First-principles data

- shorted FeCAP made of (001)-oriented Pca21 Hf0.5Zr0.5O2 and W(110) electrodes, film 8 cation planes thick, ordered alloy, bcc W coherently strained to the film, abrupt single-domain model, polarization relative to cubic fluorite, Ta for every outermost cation and 1/2 O added per outermost cation at the top interface, polarized away from the top interface: r2SCAN+rVV10 (remark: not checked against measurements) electron barrier shift ΔΦe at the upper interface (nonstoichiometric minus stoichiometric) 0.48 eV
- shorted FeCAP made of (111)-oriented Pca21 ZrO2 and Ru(0001) electrodes, 6 cation planes thick, hcp Ru strained to fit the film, abrupt single-domain model, polarization counted from cubic fluorite, with 1/2 F added for each outermost cation at its top interface, polarized away from the top interface: LDA on r2SCAN+rVV10 geometries (remark: not checked against measurements) electron barrier shift ΔΦe at the upper interface (nonstoichiometric minus stoichiometric) 0.07 eV
- a shorted capacitor of polar (Pca21) ZrO2 (001) between Mo(110) electrodes, 8 cation planes thick, bcc Mo strained to fit the film, abrupt single-domain model, polarization counted from cubic fluorite, with 1/2 O added for each outermost cation at its top interface, polarized toward the top interface: r2SCAN+rVV10 (remark: not checked against measurements) electron barrier shift ΔΦe at the upper interface (nonstoichiometric minus stoichiometric) -0.02 eV
- TiN/o-ZrO2/TiN stack in short circuit ((001)-oriented Pca2_1 film, Ti-terminated (111) electrodes), 8 cation planes thick, rock-salt TiN strained to fit the film, abrupt single-domain model, polarization counted from cubic fluorite, with 1/2 O added and 1/2 H added for each outermost cation at its top interface, polarized away from the top interface: LDA on r2SCAN+rVV10 geometries (remark: not checked against measurements; a band edge is near the Fermi level in r2SCAN+rVV10, so carriers may spill into the film; electrons in the film probably pin an interface's barrier; a band edge is near the Fermi level in r2SCAN+rVV10, so carriers may spill into the film in the reference capacitor; electrons in the film probably pin an interface's barrier in the reference capacitor) electron barrier shift ΔΦe at the upper interface (nonstoichiometric minus stoichiometric) 0.01 eV
- a shorted capacitor of polar (Pca21) Hf0.5Zr0.5O2 (111) between Ru(0001) electrodes, 6 cation planes thick, ordered alloy, hcp Ru strained to fit the film, abrupt single-domain model, polarization counted from cubic fluorite, with Ge in place of all the outermost cations at its top interface, polarized toward the top interface: PBEsol on r2SCAN+rVV10 geometries (remark: not checked against measurements; the film became distorted at an interface) electron barrier shift ΔΦe at the upper interface (nonstoichiometric minus stoichiometric) 0.25 eV
- wurtzite Al0.67Sc0.33N(0001) film sandwiched between two W(110) electrodes under short-circuit boundary conditions, 8 cation planes thick, ordered alloy with zigzag chains of the rarer cation, bcc W strained to fit the film, abrupt single-domain model, with 1/3 N removed for each outermost cation at its top interface, polarized toward the top interface: TASK on r2SCAN+rVV10 geometries (remark: not checked against measurements) electron barrier shift ΔΦe at the upper interface (nonstoichiometric minus stoichiometric) -0.41 eV
- polar o-phase (Pca21) Hf0.5Zr0.5O2(001) with RuAl(110) top and bottom contacts shorted together, 8 cation planes thick, ordered alloy, CsCl-type RuAl strained to the film, abrupt single-domain model, polarization referenced to cubic fluorite, 1/2 N added per outermost cation at the top interface, P pointing away from the top interface: LDA on r2SCAN+rVV10 geometries (remark: not checked against measurements) electron barrier shift ΔΦe at the upper interface (nonstoichiometric minus stoichiometric) 0.13 eV
- TaN/o-Hf0.5Zr0.5O2/TaN stack in short circuit ((001)-oriented Pca2_1 film, Ta-terminated (111) electrodes), film: 8 cation layers of ordered alloy, electrodes: rock-salt TaN strained to film, model: abrupt and single-domain, P reference: cubic fluorite, top interface: 1/2 O added per outermost cation, P direction: away from top: PBEsol on r2SCAN+rVV10 geometries (remark: not checked against measurements; an electrode reconstructed; an electrode reconstructed in the reference capacitor) electron barrier shift ΔΦe at the upper interface (nonstoichiometric minus stoichiometric) -0.27 eV
- shorted FeCAP made of (001)-oriented Pca21 HfO2 and Mo(110) electrodes, 8 cation planes thick, bcc Mo strained to fit the film, abrupt single-domain model, polarization counted from cubic fluorite, with 1 O removed for each outermost cation at its top interface, polarized toward the top interface: LDA on r2SCAN+rVV10 geometries (remark: not checked against measurements) electron barrier shift ΔΦe at the upper interface (nonstoichiometric minus stoichiometric) -1.51 eV
- polar o-phase (Pca21) Hf0.5Zr0.5O2 (111) layer between two grounded Ir (111) contacts, 6 cation planes thick, ordered alloy, fcc Ir strained to fit the film, abrupt single-domain model, polarization counted from cubic fluorite, with 1/2 F added for each outermost cation at its top interface, polarized toward the top interface: r2SCAN+rVV10 (remark: not checked against measurements) electron barrier shift ΔΦe at the upper interface (nonstoichiometric minus stoichiometric) 0.20 eV
- Pt(001)/P4mm-BaTiO3(001)/Pt(001) junction in short circuit, 17 cation planes, BaO termination, platinum (fcc) strained to fit the film, abrupt single-domain model, lead replacing every outermost cation at the top interface, polarization pointing away from the top: TASK on r2SCAN+rVV10 geometries (remark: not checked against measurements) electron barrier shift ΔΦe at the upper interface (nonstoichiometric minus stoichiometric) 0.27 eV
- polar o-phase (Pca21) Hf0.5Zr0.5O2 (111) layer between two grounded Rh (111) contacts, 6 cation planes thick, ordered alloy, fcc Rh strained to fit the film, abrupt single-domain model, polarization counted from cubic fluorite, with 1/2 O added and 1/2 H added for each outermost cation at its top interface, polarized away from the top interface: PBEsol on r2SCAN+rVV10 geometries (remark: not checked against measurements) electron barrier shift ΔΦe at the upper interface (nonstoichiometric minus stoichiometric) 0.22 eV